DFT results

Compound, Symmetry, System, Functional, Result
Cs2Al2Sb2S, C2/m, -, TM, theoretical energy band gap 0.93 eV
Ca2RhNiZn, No. 44, at 9 GPa, DFT-r2SCAN, volume per atom 17.6 Å3/atom
FeCo2PdN, No. 123, "[110], [001] shear strain component = +2.25%", MACE-MPA-0 (machine-learned potential), minimum optical phonon frequency ω_min at the Γ point (imaginary modes negative) 84.94 1/cm
BaWSe4, No. 141, -, DFT-r2SCAN, enthalpy of formation -1.03 eV/atom